Simulation summary

Q: What does r2SCAN give for Sr₄C₃ (P4/mmm, no. 123) (remark: the magnetic order is undecided)?
A: The total magnetic moment per atom is 0.20 μ_B/atom.